Simulation summary

tetragonal AgCu<sub>11</sub>Al<sub>4</sub> (#115), at p = 6 GPa
functional: EAM (force field)
average volume per atom: 12.8 Å³ per atom